Calculated properties

formula; space group; functional; remark; result
Sr2OTe; P4/nmm; MS2; -; median energy of optical transitions 5.830 eV
Tl3SeO4F; I4/mcm; DFT (r2SCAN); -; hole effective mass (harmonic mean over directions) 0.874 m_e
Nb6GaSn; Pm-3; DFT (r2SCAN); -; mean atomic volume 17.9 Å³/atom
C12H16Cl2AgN4O2; P-1; optPBE-vdW; doubtful: a missing or small moment may come from starting with too little spin, or none; DOS near EF (about ±0.4 eV) 0.073 states/eV per atom
Cr3Cu7; C2/m; DFT (r2SCAN); not the ground state; total magnetic moment per atom 0.41 μB/atom
ScBN2; Pmma; rev-vdW-DF2; -; lowest optical phonon frequency at Γ (imaginary shown as negative) -269.4 cm-1
Bi2S2Se; Pnnm; hybrid DFT (HSE06); -; hole effective mass (harmonic mean over directions) 0.220 m_e
Sc2Ni4AlSi3; P-4m2; DFT-PBEsol; -; formation enthalpy -0.81 eV atom⁻¹